Relaxed structures from a DFT study of Pt(CH3)Cp adsorbed on Pt(111)

They can include metastable forms and reference structures, such as a clean host or a free molecule. Learned potentials proposed many of the starting structures, and made any amorphous part.

A slab (C6H8Pt77), relaxed in rev-vdW-DF2 with the first 38 atoms held:
91
Lattice="12.1874 0 0 -6.0937 10.5546 0 0 0 25" pbc="T T F"
Pt 0 0 6
Pt 4.811 0.555 6
Pt 9.622 1.111 6
Pt 2.245 1.667 6
Pt 7.056 2.222 6
Pt -0.321 2.777 6
Pt 4.49 3.333 6
Pt 9.301 3.889 6
Pt 1.924 4.444 6
Pt 6.735 5 6
Pt -0.641 5.555 6
Pt 4.169 6.111 6
Pt -3.207 6.666 6
Pt 1.604 7.222 6
Pt 6.414 7.777 6
Pt -0.962 8.333 6
Pt 3.849 8.888 6
Pt -3.528 9.444 6
Pt 1.283 9.999 6
Pt 3.207 0.37 8.283
Pt 8.018 0.926 8.283
Pt 0.641 1.481 8.283
Pt 5.452 2.037 8.283
Pt 10.263 2.592 8.283
Pt 2.886 3.148 8.283
Pt 7.697 3.703 8.283
Pt 0.321 4.259 8.283
Pt 5.132 4.814 8.283
Pt -2.245 5.37 8.283
Pt 2.566 5.925 8.283
Pt 7.377 6.481 8.283
Pt 0 7.036 8.283
Pt 4.811 7.592 8.283
Pt -2.566 8.147 8.283
Pt 2.245 8.703 8.283
Pt -5.132 9.258 8.283
Pt -0.321 9.814 8.283
Pt 4.49 10.369 8.283
Pt 1.597 0.185 10.532
Pt 6.408 0.745 10.525
Pt 3.843 1.857 10.532
Pt 8.668 2.404 10.529
Pt 6.088 3.521 10.532
Pt 8.347 5.186 10.529
Pt 5.773 6.287 10.528
Pt 3.207 7.398 10.544
Pt -4.165 7.957 10.527
Pt 0.627 8.514 10.526
Pt 5.447 9.075 10.539
Pt -1.934 9.624 10.527
Pt 2.892 10.178 10.543
Pt 11.243 1.329 10.569
Pt 1.289 2.976 10.572
Pt -1.257 4.087 10.595
Pt 3.49 4.63 10.592
Pt 0.95 5.719 10.618
Pt -1.581 6.817 10.602
Pt 4.811 0.578 12.832
Pt 9.627 1.109 12.827
Pt 2.269 1.622 12.817
Pt 7.06 2.224 12.828
Pt 4.529 3.312 12.839
Pt 9.261 3.875 12.794
Pt 6.769 4.993 12.839
Pt 4.279 6.077 12.824
Pt -3.246 6.699 12.841
Pt 1.508 7.354 12.752
Pt 6.42 7.789 12.832
Pt -1.022 8.408 12.838
Pt -3.543 9.447 12.835
Pt 1.269 10.061 12.827
Pt 6.089 10.541 12.834
Pt -0.293 2.757 12.935
Pt 3.854 8.885 12.864
Pt 1.984 4.387 13.025
Pt -0.697 5.615 13.077
C -0.027 3.431 14.907
Pt 2.669 6.603 14.852
C 1.351 4.03 15.03
C -0.962 4.58 15.015
H -2.022 4.448 15.249
C -0.238 5.791 15.239
H -0.248 2.535 15.506
H 2.113 3.398 15.496
C 1.179 5.425 15.596
H -0.705 6.7 15.621
H 3.061 8.851 16.122
C 2.623 7.892 16.43
H 1.303 5.461 16.698
H 1.594 8.046 16.79
H 3.235 7.425 17.222

A slab (C6H8Pt77), relaxed in rev-vdW-DF2 with the first 38 atoms held:
91
Lattice="12.1874 0 0 -6.0937 10.5546 0 0 0 25" pbc="T T F"
Pt 0 0 6
Pt 4.811 0.555 6
Pt 9.622 1.111 6
Pt 2.245 1.667 6
Pt 7.056 2.222 6
Pt -0.321 2.777 6
Pt 4.49 3.333 6
Pt 9.301 3.889 6
Pt 1.924 4.444 6
Pt 6.735 5 6
Pt -0.641 5.555 6
Pt 4.169 6.111 6
Pt -3.207 6.666 6
Pt 1.604 7.222 6
Pt 6.414 7.777 6
Pt -0.962 8.333 6
Pt 3.849 8.888 6
Pt -3.528 9.444 6
Pt 1.283 9.999 6
Pt 3.207 0.37 8.283
Pt 8.018 0.926 8.283
Pt 0.641 1.481 8.283
Pt 5.452 2.037 8.283
Pt 10.263 2.592 8.283
Pt 2.886 3.148 8.283
Pt 7.697 3.703 8.283
Pt 0.321 4.259 8.283
Pt 5.132 4.814 8.283
Pt -2.245 5.37 8.283
Pt 2.566 5.925 8.283
Pt 7.377 6.481 8.283
Pt 0 7.036 8.283
Pt 4.811 7.592 8.283
Pt -2.566 8.147 8.283
Pt 2.245 8.703 8.283
Pt -5.132 9.258 8.283
Pt -0.321 9.814 8.283
Pt 4.49 10.369 8.283
Pt 6.414 0.731 10.54
Pt 11.228 1.294 10.535
Pt 3.857 1.837 10.53
Pt 8.656 2.402 10.537
Pt 1.295 2.95 10.54
Pt -1.285 4.063 10.54
Pt 0.972 5.726 10.539
Pt -1.603 6.828 10.544
Pt 0.655 8.498 10.534
Pt 5.443 9.082 10.514
Pt 2.884 10.172 10.535
Pt 1.617 0.164 10.552
Pt 6.109 3.529 10.57
Pt 3.542 4.633 10.57
Pt 8.315 5.18 10.591
Pt 5.771 6.274 10.561
Pt 3.234 7.373 10.583
Pt -4.161 7.954 10.551
Pt -1.922 9.61 10.552
Pt 6.333 7.79 12.749
Pt -0.001 0.009 12.824
Pt 4.822 0.525 12.84
Pt 9.624 1.109 12.834
Pt 2.249 1.646 12.837
Pt 7.065 2.196 12.833
Pt -0.306 2.76 12.836
Pt 4.489 3.276 12.802
Pt 9.324 3.854 12.837
Pt 1.937 4.423 12.839
Pt -0.592 5.525 12.84
Pt -3.115 6.617 12.838
Pt 1.619 7.203 12.845
Pt -0.923 8.323 12.829
Pt 3.829 8.908 12.837
Pt 1.293 9.982 12.838
Pt -3.512 9.441 12.91
Pt 6.753 4.983 13.025
Pt 4.197 6.094 13.009
Pt -4.299 7.728 14.863
C 6.214 5.15 15.067
C 4.852 5.807 15.065
H 3.978 5.173 15.284
H 6.228 4.097 15.385
C 4.979 7.036 15.802
C 7.094 6.041 15.89
H 4.159 7.729 15.989
H -1.972 7.942 16.041
C 6.277 7.152 16.348
C -2.987 8.168 16.399
H 7.905 5.598 16.473
H -3.084 9.247 16.594
H 6.518 7.824 17.173
H -3.208 7.59 17.309

A slab (C6H8Pt77), relaxed in rev-vdW-DF2 with the first 38 atoms held:
91
Lattice="12.1874 0 0 -6.0937 10.5546 0 0 0 25" pbc="T T F"
Pt 0 0 6
Pt 4.811 0.555 6
Pt 9.622 1.111 6
Pt 2.245 1.667 6
Pt 7.056 2.222 6
Pt -0.321 2.777 6
Pt 4.49 3.333 6
Pt 9.301 3.889 6
Pt 1.924 4.444 6
Pt 6.735 5 6
Pt -0.641 5.555 6
Pt 4.169 6.111 6
Pt -3.207 6.666 6
Pt 1.604 7.222 6
Pt 6.414 7.777 6
Pt -0.962 8.333 6
Pt 3.849 8.888 6
Pt -3.528 9.444 6
Pt 1.283 9.999 6
Pt 3.207 0.37 8.283
Pt 8.018 0.926 8.283
Pt 0.641 1.481 8.283
Pt 5.452 2.037 8.283
Pt 10.263 2.592 8.283
Pt 2.886 3.148 8.283
Pt 7.697 3.703 8.283
Pt 0.321 4.259 8.283
Pt 5.132 4.814 8.283
Pt -2.245 5.37 8.283
Pt 2.566 5.925 8.283
Pt 7.377 6.481 8.283
Pt 0 7.036 8.283
Pt 4.811 7.592 8.283
Pt -2.566 8.147 8.283
Pt 2.245 8.703 8.283
Pt -5.132 9.258 8.283
Pt -0.321 9.814 8.283
Pt 4.49 10.369 8.283
Pt 1.6 0.18 10.537
Pt 6.41 0.728 10.536
Pt 3.845 1.851 10.54
Pt 8.654 2.411 10.539
Pt 1.277 2.955 10.536
Pt 6.095 3.517 10.539
Pt 3.556 4.648 10.531
Pt 8.327 5.188 10.54
Pt -4.179 7.958 10.534
Pt 5.448 9.082 10.533
Pt -1.921 9.616 10.534
Pt 2.88 10.192 10.531
Pt 11.223 1.313 10.558
Pt -1.276 4.072 10.557
Pt 0.973 5.751 10.572
Pt 5.74 6.303 10.584
Pt -1.604 6.838 10.553
Pt 3.199 7.403 10.579
Pt 0.658 8.488 10.587
Pt -0.003 0.019 12.838
Pt 4.809 0.553 12.835
Pt 9.615 1.138 12.838
Pt 2.246 1.638 12.839
Pt 7.046 2.231 12.836
Pt 4.508 3.31 12.835
Pt 9.267 3.899 12.834
Pt 1.985 4.382 12.757
Pt 6.719 5.009 12.841
Pt -0.719 5.619 12.843
Pt -3.253 6.693 12.838
Pt 6.397 7.796 12.835
Pt -0.986 8.368 12.842
Pt 3.853 8.936 12.8
Pt -3.541 9.455 12.837
Pt 1.278 10.025 12.836
Pt -0.343 2.787 12.916
Pt 4.122 6.103 12.991
Pt 1.582 7.25 13.011
Pt 0.437 4.455 14.874
C 3.46 6.386 15.055
C 2.105 7.056 15.055
H 4.344 7.011 15.259
H 2.101 8.108 15.376
C 3.325 5.166 15.801
C 1.218 6.175 15.879
H -1.91 4.26 16.023
H 4.14 4.47 15.995
C 2.024 5.064 16.349
C -0.9 4.042 16.397
H 0.397 6.621 16.444
H -0.803 2.966 16.611
H 1.782 4.41 17.188
H -0.691 4.635 17.3
